## HfTiTe4 in No. 10
DFT-LDA results
remark: doubtful: it includes the strain energy of another functional's geometry
energy difference ΔE with respect to the P2/c phase: 0.340 meV atom⁻¹